DFT results

With r2SCAN+rVV10, we obtain for the reaction S-S + HBr → S-Br + H-S of one molecule with one S-S bond in amorphous GeS2 (at one 2.06 Å bond picked as typical, with the attacked S bonded to 1 S and 1 Ge, and the leaving S to 1 S and 1 Ge at an angle of 94° to the bond, at the transition state) (remark: a learned potential made the glass) a Bader charge of the attacked S of -0.12 e, a Bader charge of the leaving S of -0.01 e, a Bader charge of the molecule's Br of -0.52 e and a Bader charge of the transferred H of 0.07 e.